Calculations on Ag2HfSe3 in Imm2 with DFT-r2SCAN (remark: without LO-TO splitting) yield a top zone-centre optical mode of 254 cm^-1.